| Compound | Space group | System | experiment | Functional | Remark | Result |
|---|---|---|---|---|---|---|
| Ce₂Rh intermetallic | No. 166 | - | - | AM05+SOC | - | density of states within about 0.2 eV of the Fermi level 2.535 states/eV per atom; mean Fermi velocity 1.423 10⁵ m/s |
| Sc₃MgGa₂ intermetallic | No. 123 | - | - | DFT (PBEsol) | - | density of states within about 0.2 eV of the Fermi level 0.647 states/eV per atom; shear modulus (Hill average) 36.87 GPa; Young's modulus (Hill average) 94.19 GPa; elastic constant C11 90.86 GPa; elastic constant C12 63.56 GPa; elastic constant C13 60.88 GPa |
| Fe₃Si (triiron silicide) | No. 225 | - | ordered moment 2.23 μB (DO3, for Fe, D site, 8 nearest Fe neighbours, neutron diffraction) | LDA (VWN) | - | density of states within about 0.2 eV of the Fermi level 0.918 states/eV per atom; mean Fermi velocity 2.159 10⁵ m/s; spin polarisation near the Fermi level 1.91 %; largest spin moment on one atom 2.492 μB |
| niobium iron nickel silicide (NbFeNiSi₂) | No. 119 | - | - | DFT (PBEsol) | - | density of states within about 0.2 eV of the Fermi level 0.584 states/eV per atom; shear modulus (Hill average) 102.9 GPa; Young's modulus (Hill average) 266.4 GPa; elastic constant C11 325.2 GPa; elastic constant C12 162.8 GPa; elastic constant C13 151.8 GPa |
| TiOsGa₂ intermetallic | No. 216 | - | - | vdW-DF-C09 | - | density of states within about 0.2 eV of the Fermi level 0.190 states/eV per atom; mean Fermi velocity 2.775 10⁵ m/s |
| copper hafnium nitride (CuHf₃N₄) | No. 221 | - | - | OFR2 | - | density of states within about 0.2 eV of the Fermi level 0.284 states/eV per atom |
| Mg3Pt2Au | P4/mmm | +1.5% biaxial strain in the (110) plane, other dimensions held | - | SCAN | - | density of states within about 0.2 eV of the Fermi level 0.232 states/eV per atom |
| BaAgZnIn intermetallic | No. 160 | - | - | WC | - | density of states within about 0.2 eV of the Fermi level 0.745 states/eV per atom; mean Fermi velocity 3.977 10⁵ m/s |
| Nb2Pb | I4/mmm | - | - | HSE06 hybrid DFT | - | density of states within about 0.2 eV of the Fermi level 0.303 states/eV per atom; mean Fermi velocity 5.341 10⁵ m/s; shear modulus (Hill average) 82.51 GPa; Young's modulus (Hill average) 210.7 GPa; elastic constant C11 249.2 GPa; elastic constant C12 119.7 GPa |
| Sr₂PtZn intermetallic | No. 38 | - | - | r2SCAN+SOC | - | density of states within about 0.2 eV of the Fermi level 0.552 states/eV per atom; mean Fermi velocity 4.427 10⁵ m/s |
| RuNi₅Sn₂ intermetallic | No. 139 | - | - | MS0 | - | density of states within about 0.2 eV of the Fermi level 0.433 states/eV per atom; spin polarisation near the Fermi level -27.84 %; largest spin moment on one atom 0.580 μB |
| titanium vanadium carbide (TiVC) | No. 65 | - | - | AM05 | - | density of states within about 0.2 eV of the Fermi level 0.581 states/eV per atom |
| ε1-tricopper germanide | - | - | - | r2SCAN meta-GGA | - | density of states within about 0.2 eV of the Fermi level 0.265 states/eV per atom |
| MoP₂ (molybdenum diphosphide) | No. 36 | under +6.75% shear between [001] and [010] | - | r2SCAN meta-GGA | - | density of states within about 0.2 eV of the Fermi level 0.167 states/eV per atom; Drude plasma energy (mean over directions) 2.172 eV; resistivity times mean free path, ρλ (mean over directions) 44.63 10⁻¹⁶ Ω m²; energy relative to the unstrained cell 32.63 meV/atom; shear stress 10.40 GPa |
| BaNi₃Zn₂ intermetallic | No. 191 | - | - | HSE06 hybrid DFT | - | density of states within about 0.2 eV of the Fermi level 0.336 states/eV per atom |
| LaNiCuGa intermetallic | No. 160 | uniaxially strained by -1.5% along [11̄00] | - | rev-vdW-DF2 | - | density of states within about 0.2 eV of the Fermi level 0.715 states/eV per atom; mean Fermi velocity 3.929 10⁵ m/s |
| Zr₂Si (dizirconium silicide) | No. 189 | - | - | TPSS | - | density of states within about 0.2 eV of the Fermi level 0.728 states/eV per atom |
| CoNiAl₂ intermetallic | No. 123 | - | - | r2SCAN meta-GGA | - | density of states within about 0.2 eV of the Fermi level 0.250 states/eV per atom; mean Fermi velocity 8.029 10⁵ m/s; spin polarisation near the Fermi level 32.22 %; largest spin moment on one atom 0.992 μB |
| L12 Ni3Ge | Pm-3m | -0.8% uniaxial strain along [111] | - | r2SCAN meta-GGA | - | density of states within about 0.2 eV of the Fermi level 0.580 states/eV per atom; mean Fermi velocity 1.521 10⁵ m/s; energy relative to the unstrained cell 0.682 meV/atom; uniaxial stress, positive in tension -2.487 GPa |
| SrSbAs | Cmcm | - | - | DFT (PBEsol) | doubtful | density of states within about 0.2 eV of the Fermi level 0.288 states/eV per atom |
| copper tin telluride (Cu₃SnTe₄) | No. 121 | - | - | DFT-LDA | - | density of states within about 0.2 eV of the Fermi level 0.407 states/eV per atom |
| BaPtIn₃ intermetallic | No. 107 | - | - | DFT-LDA | - | density of states within about 0.2 eV of the Fermi level 0.481 states/eV per atom |
| Ga2PSb | P3m1 | - | - | DFT (PBEsol) | - | density of states within about 0.2 eV of the Fermi level 0.054 states/eV per atom |
| LaZnAl intermetallic | No. 44 | +2% isotropic strain within the (001) plane | - | DFT (PBEsol) | - | density of states within about 0.2 eV of the Fermi level 0.442 states/eV per atom; energy relative to the unstrained cell 5.869 meV/atom; mean in-plane stress, positive in tension 2.165 GPa |
| tantalum tin selenide (TaSnSe₂) | No. 187 | uniaxially strained by -1.5% along [11̄00] | - | DFT-LDA | - | density of states within about 0.2 eV of the Fermi level 0.416 states/eV per atom; mean Fermi velocity 5.077 10⁵ m/s |
| W₅TiAl₂ intermetallic | No. 115 | - | - | HSE06 hybrid DFT | - | density of states within about 0.2 eV of the Fermi level 0.319 states/eV per atom |
| ordered Hf₁.₅Ti₀.₅Pd | No. 99 | -0.8% isotropic strain within the (001) plane | - | TM | - | density of states within about 0.2 eV of the Fermi level 0.668 states/eV per atom; energy relative to the unstrained cell 0.798 meV/atom; mean in-plane stress, positive in tension -0.876 GPa |
| V₇Re intermetallic | No. 139 | - | - | HISS | - | density of states within about 0.2 eV of the Fermi level 0.964 states/eV per atom |
| scandium hafnium titanium carbide (ScHfTi₂C₄) | No. 10 | - | - | HSEsol | - | density of states within about 0.2 eV of the Fermi level 0.244 states/eV per atom |
| ordered Hf₀.₅Ti₀.₅N | No. 141 | at the lattice parameters of HfZrN₂ | - | r2SCAN+rVV10 | - | density of states within about 0.2 eV of the Fermi level 0.426 states/eV per atom |
| HfCuNi | I4mm | - | - | DFT (PBEsol) | - | density of states within about 0.2 eV of the Fermi level 0.395 states/eV per atom; mean Fermi velocity 4.839 10⁵ m/s; shear modulus (Hill average) 63.69 GPa; Young's modulus (Hill average) 169.3 GPa; elastic constant C11 210.0 GPa; elastic constant C12 151.5 GPa |
| NiBi₂ intermetallic | No. 12 | - | - | LDA (VWN) | - | density of states within about 0.2 eV of the Fermi level 0.482 states/eV per atom |